First-principles data

| Formula | Symmetry | Method | Longitudinal speed of sound in a polycrystal [km/s] | Transverse speed of sound in a polycrystal [km/s] | Elastic Debye temperature [K] |
|---|---|---|---|---|---|
| MoWCoNi2Si4 | Cm | DFT-PBEsol | 6.181 | 3.057 | 426.2 |